DFT results

SevenNet-0 (machine-learned potential) predicts that Ag2La2Ca2SeS5 in Cm, #8 has a shear modulus (Hill average) of 17.53 GPa, a Young's modulus (Hill average) of 46.76 GPa, a Poisson's ratio (Hill average) of 0.334, a longitudinal speed of sound in a polycrystal of 3.923 km/s, a transverse speed of sound in a polycrystal of 1.959 km/s and an elastic Debye temperature of 224.9 K.